crystal; symmetry; case; functional; result
orthorhombic SrCaGe; #62; same cell size and shape as SrCaSi; GGA-PBEsol; "mean NN distance 3.085 angstrom; average nearest-neighbor distance at the 9-coordinate Ge site 3.255 angstrom"
cubic BaTiO3; #221; same cell size and shape as PbTiO3; GGA-PBEsol; "mean NN distance 2.122 angstrom; average nearest-neighbor distance at the 12-coordinate Ba site 2.772 angstrom"
L10 NiZn; -; under biaxial strain of -2.4% in the (001) plane, other dimensions fixed; GGA-PBE; "mean NN distance 2.491 angstrom; smallest first-neighbour distance of zinc 2.491 angstrom; maximum first-shell Zn–neighbour separation r_max 2.651 angstrom"
CdPb5O6; -; sheet; GGA-PBEsol; "mean NN distance 2.248 angstrom; height difference Δz between the highest and lowest atoms 2.490 angstrom; lattice constant a 4.261 angstrom; lattice parameter b 11.47 angstrom; average nearest-neighbor distance at the 4-coordinate Pb site 2.330 angstrom"
MgCd2HgSe4; Pmm2; +3% uniaxial strain along [010], other dimensions held; GGA-PBE; "mean NN distance 2.672 angstrom; smallest first-neighbour distance of mercury 2.721 angstrom; maximum first-shell Hg–neighbour separation r_max 2.748 angstrom"
tetragonal ordered Cs0.5Rb0.5PbI3; #123; same cell size and shape as CsRbPb2Br6; GGA-PBEsol; "mean NN distance 3.170 angstrom; average nearest-neighbor distance at the 2-coordinate I site 2.931 angstrom"
SnCuO2; -; sheet, uniaxial ε = -0.8% along the shortest lattice translation; GGA-PBEsol; "mean NN distance 1.997 angstrom; height difference Δz between the highest and lowest atoms 1.533 angstrom; smallest first-neighbour distance of oxygen 1.914 angstrom; maximum first-shell O–neighbour separation r_max 1.932 angstrom; in-plane lateral strain 0.387 %"
alpha-LiAlO2; R-3m; +2.4% uniaxial strain along [1-100], other dimensions held; GGA-PBE; "mean NN distance 1.987 angstrom; smallest first-neighbour distance of aluminum 1.936 angstrom; maximum first-shell Al–neighbour separation r_max 1.965 angstrom"
rhombohedral WNb3; #166; same cell size and shape as WMo3; r²SCAN; "mean NN distance 2.735 angstrom; average nearest-neighbor distance at the 8-coordinate Nb site 2.736 angstrom"
monoclinic ordered Sn0.5Ge0.5Se0.75Te0.25; #6; under biaxial strain of +1.5% in the (001) plane, other dimensions fixed; rev-vdW-DF2; "mean NN distance 2.691 angstrom; smallest first-neighbour distance of germanium 2.587 angstrom; maximum first-shell Ge–neighbour separation r_max 2.828 angstrom"
rhombohedral RuCu2Al; #166; same cell size and shape as AgCu2Al; GGA-PBE; "mean NN distance 2.601 angstrom; average nearest-neighbor distance at the 14-coordinate Ru site 2.819 angstrom"
orthorhombic BiSeCl; #62; [010]–[001] shear strain: +2.25%; PBE+D3(BJ); "mean NN distance 2.834 angstrom; smallest first-neighbour distance of chlorine 2.932 angstrom; maximum first-shell Cl–neighbour separation r_max 2.959 angstrom"
LiAsO2; P4mm; on the lattice of LiSbO2; PBE+D3(BJ); "mean NN distance 1.968 angstrom; average nearest-neighbor distance at the 4-coordinate As site 2.018 angstrom"
SnSe2; -; sheet, -1.2% in-plane uniaxial strain perpendicular to the shortest lattice vector; GGA-PBE; "mean NN distance 2.729 angstrom; height difference Δz between the highest and lowest atoms 3.204 angstrom; smallest first-neighbour distance of selenium 2.729 angstrom; maximum first-shell Se–neighbour separation r_max 2.746 angstrom; in-plane lateral strain 0.309 %"
TaFe2Al; Fm-3m; on the lattice of CrFe2Al; GGA-PBEsol; "mean NN distance 2.423 angstrom; average nearest-neighbor distance at the 8-coordinate Ta site 2.423 angstrom"
ordered BaSn0.5Ge0.5S2; -; sheet; DFT-LDA; "mean NN distance 2.692 angstrom; height difference Δz between the highest and lowest atoms 8.740 angstrom; lattice constant a 4.116 angstrom; lattice parameter b 4.495 angstrom; average nearest-neighbor distance at the 5-coordinate Ba site 3.048 angstrom"
orthorhombic PbTiO4; #65; same cell size and shape as PbGeO4; DFT-LDA; "mean NN distance 1.950 angstrom; average nearest-neighbor distance at the 6-coordinate Ti site 1.943 angstrom"
trigonal Na3Bi2PS6; #164; same cell size and shape as Cu3Bi2PS6; GGA-PBE; "mean NN distance 2.618 angstrom; average nearest-neighbor distance at the 6-coordinate Na site 2.650 angstrom"
ZrSSe; -; sheet; GGA-PBEsol; "mean NN distance 2.590 angstrom; height difference Δz between the highest and lowest atoms 3.027 angstrom; lattice constant a 3.686 angstrom; average nearest-neighbor distance at the 6-coordinate Zr site 2.613 angstrom"
ZrVSe2Te2; Pm; +6.75% shear strain between [010] and [001]; PBE+D3(BJ); "mean NN distance 2.609 angstrom; smallest first-neighbour distance of zirconium 2.615 angstrom; maximum first-shell Zr–neighbour separation r_max 2.935 angstrom"
trigonal CoRu2; #164; same cell size and shape as CoAl2; GGA-PBEsol; "mean NN distance 2.550 angstrom; average nearest-neighbor distance at the 3-coordinate Ru site 2.550 angstrom"
AuCu3-type ScIn3; Pm-3m; +2% biaxial strain in the (001) plane, other dimensions held; GGA-PBEsol; "mean NN distance 3.179 angstrom; smallest first-neighbour distance of indium 3.179 angstrom; maximum first-shell In–neighbour separation r_max 3.210 angstrom"
RuCoNiSi6; P3m1; +1.8% shear strain between [1-100] and [11-20]; GGA-PBE; "mean NN distance 2.334 angstrom; smallest first-neighbour distance of ruthenium 2.395 angstrom; maximum first-shell Ru–neighbour separation r_max 2.514 angstrom"
HfSeTe; -; sheet, same cell size and shape as MoSeTe; GGA-PBE; "mean NN distance 2.693 angstrom; height difference Δz between the highest and lowest atoms 4.060 angstrom; average nearest-neighbor distance at the 8-coordinate Hf site 2.892 angstrom"